layered hexagonal (held flat) GaN with In on 33.3% of the cation sites (stress-free, one quasi-random Ga32In16N48 cell) was studied in r2SCAN+rVV10, where its average Bader charge of Ga equals 1.68 e, its average Bader charge of In equals 1.63 e and its average Bader charge of N equals -1.66 e.
wurtzite-type Ga₀.₇₅Sc₀.₂₅N with boron substituted on 12.5% of the cation sites (stress-free, Ga₃₀Sc₁₂B₆N₄₈ SQS supercell, one configuration) was studied in r2SCAN+rVV10, where its average Bader charge of Ga equals 1.64 e, its average Bader charge of B equals 2.24 e, its average Bader charge of Sc equals 1.90 e and its average Bader charge of N equals -1.78 e.
Within r2SCAN+rVV10, wurtzite-type GaN with erbium substituted on 25% of the cation sites (stress-free, Ga₃₆Er₁₂N₄₈ SQS supercell, one configuration) is found to have an average Bader charge of Ga of 1.63 e, an average Bader charge of Er of 1.92 e and an average Bader charge of N of -1.70 e.
Within r2SCAN+rVV10, h-BN-like GaN with 33.3% In substitution on the cation sublattice, layers constrained to be planar (on a wurtzite-phase (0001) template at -2% epitaxial strain, single quasirandom Ga₃₂In₁₆N₄₈ supercell) is found to have an average Bader charge of Ga of 1.62 e, an average Bader charge of In of 1.61 e and an average Bader charge of N of -1.62 e.
wurtzite GaN with Zn on 16.7% of the cation sites and Ti on 16.7% of the cation sites ((0001) film at -2% biaxial strain, one quasi-random Ga32Zn8Ti8N48 cell) was studied in r2SCAN+rVV10, where its average Bader charge of Ga equals 1.67 e, its average Bader charge of Zn equals 1.12 e, its average Bader charge of Ti equals 2.03 e and its average Bader charge of N equals -1.64 e.
Within r2SCAN+rVV10, wurtzite-type GaN with ytterbium substituted on 4.17% of the cation sites (stress-free, Ga₄₆Yb₂N₄₈ SQS supercell, one configuration) is found to have an average Bader charge of Ga of 1.66 e, an average Bader charge of Yb of 1.94 e and an average Bader charge of N of -1.67 e.
Within r2SCAN+rVV10, planar-constrained hexagonal h-GaN with 8.33% of the cations replaced by Mg and 8.33% by Ti (stress-free, Ga₄₀Mg₄Ti₄N₄₈ SQS supercell, one configuration) is found to have an average Bader charge of Ga of 1.70 e, an average Bader charge of Mg of 1.71 e, an average Bader charge of Ti of 2.07 e and an average Bader charge of N of -1.73 e.
Within r2SCAN+rVV10, wurtzite-type GaN with erbium substituted on 8.33% of the cation sites (stress-free, Ga₄₄Er₄N₄₈ SQS supercell, one configuration) is found to have an average Bader charge of Ga of 1.66 e, an average Bader charge of Er of 1.93 e and an average Bader charge of N of -1.68 e.
Within r2SCAN+rVV10, zb-GaN:Gd with Gd on 8.33% of cation sites (stress-free, Ga₄₄Gd₄N₄₈ SQS supercell, one configuration) is found to have an average Bader charge of Ga of 1.64 e, an average Bader charge of Gd of 1.88 e and an average Bader charge of N of -1.66 e.
wurtzite-type GaN with boron substituted on 4.17% of the cation sites ((0001)-oriented film at -1% biaxial strain, single Ga₄₆B₂N₄₈ special quasirandom structure) was studied in r2SCAN+rVV10, where its average Bader charge of Ga equals 1.67 e, its average Bader charge of B equals 2.21 e and its average Bader charge of N equals -1.69 e.
wz-GaN:Zn,Hf with 8.33% Zn and 8.33% Hf as percentages of all cation sites (stress-free, Ga₄₀Zn₄Hf₄N₄₈ SQS supercell, one configuration) was studied in r2SCAN+rVV10, where its average Bader charge of Ga equals 1.66 e, its average Bader charge of Zn equals 1.12 e, its average Bader charge of Hf equals 2.33 e and its average Bader charge of N equals -1.67 e.
a random zinc-blende GaAs0.75Sb0.25 alloy was studied in r2SCAN meta-GGA, where its average Bader charge of Ga equals 0.67 e, its average Bader charge of Sb equals -0.41 e and its average Bader charge of As equals -0.75 e.
zinc blende AlN with Ga on 83.3% of the cation sites (stress-free, one quasi-random Ga40Al8N48 cell) was studied in r2SCAN+rVV10, where its average Bader charge of Ga equals 1.65 e, its average Bader charge of Al equals 2.49 e and its average Bader charge of N equals -1.79 e.
wurtzite GaN with Zn on 12.5% of the cation sites and Ti on 12.5% of the cation sites (stress-free, one quasi-random Ga36Zn6Ti6N48 cell) was studied in r2SCAN+rVV10, where its average Bader charge of Ga equals 1.66 e, its average Bader charge of Ti equals 2.04 e, its average Bader charge of Zn equals 1.12 e and its average Bader charge of N equals -1.64 e.
wz-GaN:Sr,Zr with 25% Sr and 25% Zr as percentages of all cation sites (stress-free, Ga₂₄Sr₁₂Zr₁₂N₄₈ SQS supercell, one configuration) was studied in r2SCAN+rVV10, where its average Bader charge of Ga equals 1.60 e, its average Bader charge of Sr equals 1.45 e, its average Bader charge of Zr equals 2.24 e and its average Bader charge of N equals -1.72 e.
wz-GaN:Be,Ge with 8.33% Be and 8.33% Ge as percentages of all cation sites (stress-free, Ga₄₀Be₄Ge₄N₄₈ SQS supercell, one configuration) was studied in r2SCAN+rVV10, where its average Bader charge of Ga equals 1.66 e, its average Bader charge of Be equals 1.73 e, its average Bader charge of Ge equals 2.07 e and its average Bader charge of N equals -1.70 e.
wurtzite GaN with Y on 33.3% of the cation sites ((0001) film at +2% biaxial strain, one quasi-random Ga32Y16N48 cell) was studied in r2SCAN+rVV10, where its average Bader charge of Ga equals 1.60 e, its average Bader charge of Y equals 1.99 e and its average Bader charge of N equals -1.73 e.
wz-GaN:Ca,Ge with 25% Ca and 25% Ge as percentages of all cation sites (stress-free, Ga₂₄Ca₁₂Ge₁₂N₄₈ SQS supercell, one configuration) was studied in r2SCAN+rVV10, where its average Bader charge of Ga equals 1.64 e, its average Bader charge of Ca equals 1.46 e, its average Bader charge of Ge equals 2.01 e and its average Bader charge of N equals -1.68 e.
monoclinic P21/c Hf₀.₅Zr₀.₅O₂ with 6.25% cation-site Ga doping and 1.56% of O sites vacant for charge compensation (coherent with the (111) plane of the polar phase at +2% biaxial strain, in its own most stable orientation, one SQS supercell (Hf₁₅Zr₁₅Ga₂O₆₃)) was studied in r2SCAN+rVV10, where its average Bader charge of Ga equals 1.99 e, its average Bader charge of Hf equals 2.72 e, its average Bader charge of Zr equals 2.68 e and its average Bader charge of O equals -1.35 e.
wz-GaN:Li,Hf with 4.17% Li and 8.33% Hf as percentages of all cation sites (stress-free, Ga₄₂Hf₄Li₂N₄₈ SQS supercell, one configuration) was studied in r2SCAN+rVV10, where its average Bader charge of Ga equals 1.66 e, its average Bader charge of Hf equals 2.34 e, its average Bader charge of Li equals 0.88 e and its average Bader charge of N equals -1.68 e.
Within r2SCAN+rVV10, layered hexagonal (held flat) GaN with Sb on 4.17% of the cation sites (stress-free, one quasi-random Ga46Sb2N48 cell) is found to have an average Bader charge of Ga of 1.69 e, an average Bader charge of Sb of 1.62 e and an average Bader charge of N of -1.69 e.
Within r2SCAN+rVV10, ZrO₂, tetragonal, S.G. P42/nmc, cation sites 6.25% Ga and 6.25% Nb (stress-free, Zr₂₈Ga₂Nb₂O₆₄ SQS supercell, one configuration) is found to have an average Bader charge of Ga of 2.00 e, an average Bader charge of Zr of 2.70 e, an average Bader charge of Nb of 2.87 e and an average Bader charge of O of -1.33 e.
Within r2SCAN+rVV10, wz-GaN:Be,Zr with 8.33% Be and 8.33% Zr as percentages of all cation sites (stress-free, Ga₄₀Be₄Zr₄N₄₈ SQS supercell, one configuration) is found to have an average Bader charge of Ga of 1.65 e, an average Bader charge of Be of 1.73 e, an average Bader charge of Zr of 2.29 e and an average Bader charge of N of -1.71 e.
wurtzite-type Ga₀.₇₅Sc₀.₂₅N with gadolinium substituted on 12.5% of the cation sites (stress-free, Ga₃₀Sc₁₂Gd₆N₄₈ SQS supercell, one configuration) was studied in r2SCAN+rVV10, where its average Bader charge of Ga equals 1.63 e, its average Bader charge of Gd equals 1.89 e, its average Bader charge of Sc equals 1.89 e and its average Bader charge of N equals -1.73 e.
Within r2SCAN+rVV10, layered hexagonal (held flat) Ga0.75Sc0.25N with Gd on 8.33% of the cation sites (stress-free, one quasi-random Ga32Sc12Gd4N48 cell) is found to have an average Bader charge of Ga of 1.66 e, an average Bader charge of Gd of 1.88 e, an average Bader charge of Sc of 1.90 e and an average Bader charge of N of -1.74 e.
Within r2SCAN+rVV10, wz-GaN:Ca,Si with 8.33% Ca and 8.33% Si as percentages of all cation sites ((0001)-oriented film at +2% biaxial strain, single Ga₄₀Ca₄Si₄N₄₈ special quasirandom structure) is found to have an average Bader charge of Ga of 1.65 e, an average Bader charge of Ca of 1.45 e, an average Bader charge of Si of 3.10 e and an average Bader charge of N of -1.75 e.
wurtzite-type GaN with antimony substituted on 16.7% of the cation sites (stress-free, Ga₄₀Sb₈N₄₈ SQS supercell, one configuration) was studied in r2SCAN+rVV10, where its average Bader charge of Ga equals 1.65 e, its average Bader charge of Sb equals 1.50 e and its average Bader charge of N equals -1.63 e.
Within r2SCAN+rVV10, zinc and tantalum co-doped GaN, rocksalt phase, at 33.3% and 16.7% of the cation sites, respectively (stress-free, Ga₂₄Zn₁₆Ta₈N₄₈ SQS supercell, one configuration) is found to have an average Bader charge of Ga of 1.73 e, an average Bader charge of Ta of 2.63 e, an average Bader charge of Zn of 1.19 e and an average Bader charge of N of -1.70 e.
Within r2SCAN+rVV10, wz-GaN:Li,Si with 8.33% Li and 16.7% Si as percentages of all cation sites (stress-free, Ga₃₆Si₈Li₄N₄₈ SQS supercell, one configuration) is found to have an average Bader charge of Ga of 1.67 e, an average Bader charge of Si of 3.15 e, an average Bader charge of Li of 0.87 e and an average Bader charge of N of -1.85 e.
wz-GaN:Zn,Nb with 4.17% Zn and 2.08% Nb as percentages of all cation sites (stress-free, Ga₄₅Zn₂NbN₄₈ SQS supercell, one configuration) was studied in r2SCAN+rVV10, where its average Bader charge of Ga equals 1.67 e, its average Bader charge of Zn equals 1.12 e, its average Bader charge of Nb equals 2.38 e and its average Bader charge of N equals -1.66 e.
Within r2SCAN+rVV10, scandium-doped GaN, rocksalt phase, doping level 20.8% of cation sites (stress-free, Ga₃₈Sc₁₀N₄₈ SQS supercell, one configuration) is found to have an average Bader charge of Ga of 1.72 e, an average Bader charge of Sc of 1.93 e and an average Bader charge of N of -1.77 e.
Within r2SCAN+rVV10, wurtzite GaN ((0001) film at -3% biaxial strain) is found to have an average Bader charge of Ga of 1.68 e and an average Bader charge of N of -1.68 e.